DFT results

AgWAsO6 (P-31c) was studied in r2SCAN (remark: has imaginary modes), where its largest imaginary phonon frequency equals -71 1/cm and its maximum phonon frequency equals 796 1/cm.
LaTa₃O₉ (P2₁/m) was studied in r2SCAN (remark: has imaginary modes), where its largest imaginary phonon frequency equals -63 1/cm and its maximum phonon frequency equals 964 1/cm.